Formula	Symmetry	Theory	Result
BaTeO3	R3c	r2SCAN	formation enthalpy -2.1 eV atom⁻¹
Sm3Ni2B2N3	I4/mmm, no. 139	r2SCAN	formation enthalpy -1.3 eV atom⁻¹
TlCuPTeSe2	P2_1/c, no. 14	r2SCAN	density 5.82 g/cm3; energy above the convex hull of competing phases 35 meV/atom; cohesive energy of the solid 3.02 eV atom⁻¹
VRu	Pmma, no. 51	r2SCAN, from the Fermi surface	average plasma frequency 2.76 eV
Sc3Zr2	Cmcm, no. 63	r2SCAN+rVV10	spin polarization of the current (negative for minority spin) -9 %; square root of the Fermi-surface average of v_F² 2.09 10⁵ m/s; minimum plasma energy ħω_p over all directions 1.89 eV; ρλ product 17.9 10⁻¹⁶ Ω m²; product of bulk resistivity and mean free path along the most favourable axis 11.2 10⁻¹⁶ Ω m²; ρλ figure of merit along the least favorable axis 29.4 10⁻¹⁶ Ω m²
PtGa4	Im-3m	r2SCAN	formation enthalpy -0.1 eV atom⁻¹
Mg2Rh2B	Cmce	r2SCAN	ρ(300 K) 7 μΩ cm
In2Al3Sb5	I-4m2, no. 119	r2SCAN+rVV10	density 4.88 g/cm3; energy above the convex hull of competing phases 8 meV/atom; cohesive energy of the solid 3.27 eV atom⁻¹